O vacancy with 2 N in place of 2 O beside it near the interface of amorphous Al2O3 on β-Ga2O3(-201), at a depth of 1.1 Å inside the β-Ga₂O₃, measured from interface 1; HSE06 (remark: one site in one model; involves a charge at which two N have bonded as N2 or its anion; the defect moves or rebonds away from this site); total spin magnetisation in charge state +6 0.00 Bohr magnetons
O vacancy near the interface of nitrided SiO2 on 4H-SiC(11-20), within a-SiO₂, 3.4 Å beyond interface 1, first shell of 2 Si; HSE06 (remark: one site in one model); total spin magnetisation in charge state +2 0.00 Bohr magnetons; d(Si–Si), shortest across the vacancy in the +2 charge state 4.52 Å
oxygen interstitial close to the amorphous Al₂O₃/amorphous In₃GaZn₂O₈ interface, depth 2.8 Å in a-In₃GaZn₂O₈ from interface 1, coordination: 1 In + 1 O + 1 Zn (q = +2), 1 Al + 2 In + 1 Zn (q = -2); HSE06 (remark: one site in one model); total spin magnetisation in charge state +2 0.00 Bohr magnetons; shortest interatomic distance from the O atom to a bonded neighbor, O, charge state +2 1.385 Å; atomic charge of O in the intrinsic atomic orbital basis, charge state +2 -0.51 e
Ge replacing In near the interface of an amorphous HfO₂ layer on amorphous In₃GaZn₂O₈, within a-In₃GaZn₂O₈, 0.7 Å beyond interface 2, first shell of 6 O; HSE06 (remark: one site in one model); total spin magnetisation in charge state 0 1 Bohr magnetons; shortest bond length of the Ge atom, to O, charge state 0 1.829 Å; atomic charge of Ge in the intrinsic atomic orbital basis, charge state 0 1.17 e; Hirshfeld spin population of the most spin-polarized atom, Ge, charge state 0 0.42 Bohr magnetons
a Si vacancy with added H near the interface of Si4O5N2 on Si(001), 3.4 Å into the Si from interface 1; HSE06 (remark: one site in one model); total spin magnetisation in charge state +1 0.00 Bohr magnetons; shortest bond length of the H atom, to Si, charge state +1 1.491 Å; atomic charge of H in the intrinsic atomic orbital basis, charge state +1 -0.10 e
Si-site vacancy close to the SiO₂/Si₀.₇₅Ge₀.₂₅(001) interface with relaxed Si₀.₇₅Ge₀.₂₅, 3.8 Å from interface 1 on the Si₀.₇₅Ge₀.₂₅ side, at a site with 1 Ge and 3 Si nearest neighbours; HSE06 (remark: one site in one model; the carrier is trapped on other atoms nearby; its rebonding leaves an atom further out short of a bond; the defect moves or rebonds away from this site); total spin magnetisation in charge state -2 0.00 Bohr magnetons; shortest Si-Ge distance across the vacancy in charge state -2 2.33 Å
an In vacancy near the interface of Al2O3 on As-terminated In0.5Ga0.5As(001), 5.4 Å into the In0.5Ga0.5As from interface 2, the lower As-terminated (001) face of In0.5Ga0.5As against Al2O3, at a site bonded to 4 As; HSE06 (remark: one site in one model; the defect moves or rebonds away from this site); total spin magnetisation in charge state +3 0.00 Bohr magnetons; d(As–As), shortest across the vacancy in the +3 charge state 2.48 Å
Si vacancy with added 2 H near the interface of HfO₂ on Si(001), 3.1 Å beneath the top (001) surface of Si in contact with HfO₂, interface 1; HSE06 (remark: one site in one model); total spin magnetisation in charge state +1 1 Bohr magnetons; Hirshfeld spin population of the most spin-polarized atom, Si, charge state +1 0.30 Bohr magnetons
V_O–2H complex near the interface of a-Al₂O₃ on a-SiO₂, at a depth of 2.6 Å in amorphous Al₂O₃ from interface 1; HSE06 (remark: one site in one model; the passivant doesn't stay bonded at the defect); total spin magnetisation in charge state +2 0.00 Bohr magnetons
N replacing O near the interface of an amorphous SiO₂ layer on amorphous InGaZnO₄, 1.3 Å deep in the a-SiO₂ layer measured from interface 1, bonded to 2 Si and 1 Zn; HSE06 (remark: one site in one model); total spin magnetisation in charge state 0 1 Bohr magnetons; shortest bond length of the N atom, to Si, charge state 0 1.741 Å; atomic charge of N in the intrinsic atomic orbital basis, charge state 0 -0.88 e; Hirshfeld spin population of the most spin-polarized atom, N, charge state 0 0.71 Bohr magnetons
V_O+F near the a-Al₂O₃/SnO(001) interface, located in SnO, interface 1 at a distance of 2.7 Å; HSE06+D3(BJ) (remark: one site in one model; its depth differs with its charge); total spin magnetisation in charge state 0 1 Bohr magnetons; shortest bond length of the F atom, to Sn, charge state 0 2.203 Å; atomic charge of F in the intrinsic atomic orbital basis, charge state 0 -0.58 e; Hirshfeld spin population of the most spin-polarized atom, Sn, charge state 0 0.25 Bohr magnetons
near-interface Ga vacancy, SiO₂ on (11̄00) GaN, d = 6.3 Å from interface 1 into GaN, NN: 4 N; HSE06 (remark: one site in one model; a broken-symmetry spin state); total spin magnetisation in charge state +1 0.00 Bohr magnetons; d(N–N), shortest across the vacancy in the +1 charge state 3.52 Å; Hirshfeld spin population of the most spin-polarized atom, N, charge state +1 0.76 Bohr magnetons
a Ge vacancy near the interface of GeO2 on Ge(001), 2.1 Å into the Ge from interface 1, at a site bonded to 4 Ge; HSE06 (remark: one site in one model; the defect moves or rebonds away from this site); total spin magnetisation in charge state 0 0.00 Bohr magnetons; d(Ge–Ge), shortest across the vacancy in the 0 charge state 2.50 Å
one H atom on free-standing monolayer h-BN with a single B vacancy whose 3 rim atoms are replaced by O, at the transition state for passing through; RPBE-D3(0) on r²SCAN+rVV10 geometries; total spin magnetic moment 1 Bohr magnetons
As dangling bond (backed by two Ga and one As) with S in place of the As near the interface of Al2O3 on As-terminated GaAs(001), 1.2 Å into GaAs from its As-terminated (001) underside, which forms interface 2 with Al₂O₃; HSE06 (remark: one site in one model); total spin magnetisation in charge state -1 1 Bohr magnetons; shortest bond length of the S atom, to Ga, charge state -1 2.307 Å; atomic charge of S in the intrinsic atomic orbital basis, charge state -1 -0.34 e; Hirshfeld spin population of the most spin-polarized atom, As, charge state -1 0.59 Bohr magnetons
C replacing Hf near the interface of an amorphous HfO₂ layer on amorphous SiO₂, within a-SiO₂, 0.1 Å beyond interface 2, first shell of 7 O; HSE06 (remark: one site in one model); total spin magnetisation in charge state +1 1 Bohr magnetons; shortest bond length of the C atom, to O, charge state +1 1.189 Å; atomic charge of C in the intrinsic atomic orbital basis, charge state +1 0.73 e; Hirshfeld spin population of the most spin-polarized atom, O, charge state +1 0.66 Bohr magnetons
interstitial B near the interface of HfO2/SiO2 on Si(001) (model 2), 0.0 Å into the amorphous SiO2 from interface 3, the second interface of SiO2 with HfO2, bonded to 2 O at charge +3, bonded to 2 Hf + 1 O at charge -1; HSE06 (remark: one site in one model; its depth differs with its charge); total spin magnetisation in charge state +3 0.00 Bohr magnetons; shortest bond length of the B atom, to O, charge state +3 1.231 Å; atomic charge of B in the intrinsic atomic orbital basis, charge state +3 0.79 e
regular Si-Si bond with added NH near the interface of SiO2 on Si(001), at a depth of 0.2 Å in amorphous SiO₂ from interface 2; HSE06 (remark: one site in one model); total spin magnetisation in charge state +1 1 Bohr magnetons; Hirshfeld spin population of the most spin-polarized atom, Si, charge state +1 0.26 Bohr magnetons
one P atom on free-standing monolayer 1H-WSe2 with two Se vacancies, one in each face and as close as they can be, at the transition state for passing through; rev-vdW-DF2 on r²SCAN+rVV10 geometries (remark: bonds of the sheet break open); total spin magnetic moment 1 Bohr magnetons
Hf_Si in the vicinity of the SiO₂/Si₃N₄ heterointerface, 1.3 Å deep in the a-SiO₂ layer measured from interface 2, bonded to 1 N and 3 O; HSE06 (remark: one site in one model); total spin magnetisation in charge state 0 0.00 Bohr magnetons; shortest bond length of the Hf atom, to O, charge state 0 1.914 Å; atomic charge of Hf in the intrinsic atomic orbital basis, charge state 0 1.59 e
O vacancy with 2 N in place of 2 O beside it near the interface of amorphous Al2O3 on monolayer MoS2, at a depth of 1.5 Å in amorphous Al₂O₃ from interface 1; HSE06+D3(BJ) (remark: one site in one model); total spin magnetisation in charge state 0 0.00 Bohr magnetons
N replacing O near the interface of an amorphous HfO₂ layer on amorphous InGaZn₄O₇, mixed Ga/In/Zn coordination (1/1/2), 1.9 Å inside a-InGaZn₄O₇ from interface 2; HSE06 (remark: one site in one model); total spin magnetisation in charge state +3 0.00 Bohr magnetons; shortest bond length of the N atom, to O, charge state +3 1.370 Å; atomic charge of N in the intrinsic atomic orbital basis, charge state +3 -0.22 e
V_N–O complex near the Al₂SiO₅/GaN(0001) interface, distance from interface 1 1.5 Å, within GaN, (0001) Ga-face in contact with Al₂SiO₅; HSE06 (remark: one site in one model); total spin magnetisation in charge state -1 0.00 Bohr magnetons; shortest bond length of the O atom, to Ga, charge state -1 1.837 Å; atomic charge of O in the intrinsic atomic orbital basis, charge state -1 -0.77 e
near-interface N vacancy complexed with 2 H atoms at Al₂O₃/Al₀.₂₅Ga₀.₇₅N(0001), distance from interface 1 1.5 Å, within Al₀.₂₅Ga₀.₇₅N, (0001) Ga-face in contact with Al₂O₃; HSE06 (remark: one site in one model; the passivant doesn't stay bonded at the defect; the defect moves or rebonds away from this site; its depth differs with its charge); total spin magnetisation in charge state +4 1 Bohr magnetons; Hirshfeld spin population of the most spin-polarized atom, Ga, charge state +4 0.41 Bohr magnetons